{"compound": "Cu3SbSe4", "space_group": "P-43m", "system": "neutral Sb vacancy, 32-atom simulation cell, with respect to the elemental phases", "method": "LDA", "remark": "doubtful: it includes the strain energy of another functional's geometry", "formation energy [eV]": 2.10}
{"compound": "La3Pd4", "space_group": "R-3", "system": "neutral Pd vacancy (site 1 of 3), 28-site supercell, μ_Pd at the Pd-rich limit", "method": "GGA-PBEsol", "formation energy [eV]": 1.34}
{"compound": "Mg2Zn4S5Se", "space_group": "Cm", "system": "neutral S vacancy (site 3 of 5), 36-atom simulation cell, with respect to the elemental phases", "method": "HSE06", "remark": "doubtful: it includes the strain energy of another functional's geometry", "formation energy [eV]": 3.91}
{"compound": "HfPd5Zn", "space_group": "P4/mmm", "system": "neutral Pd vacancy (12-fold site), 28-atom simulation cell, with respect to the elemental phases", "method": "r²SCAN", "formation energy [eV]": 1.73}
{"compound": "HfSiS", "space_group": "P4/nmm", "system": "neutral S vacancy, 24-atom cell, from the pure elements", "method": "GGA-PBEsol", "formation energy [eV]": 3.69}
{"compound": "Ga3AlN2As2", "space_group": "Cm", "system": "neutral native Al interstitial, 32-atom simulation cell, with respect to the elemental phases", "method": "LDA", "remark": "doubtful: it includes the strain energy of another functional's geometry", "formation energy [eV]": 0.17}
{"compound": "Zr2AgS4", "space_group": "I41/amd", "system": "neutral Zr vacancy, 28-atom simulation cell, with respect to the elemental phases", "method": "r²SCAN", "formation energy [eV]": 3.49}
{"compound": "Fe7Co", "space_group": "Pmmm", "system": "neutral Fe vacancy (site 1 of 5), 32-atom cell, Co-rich", "method": "r2SCAN+rVV10", "remark": "doubtful: it includes the strain energy of another functional's geometry", "formation energy [eV]": 2.03}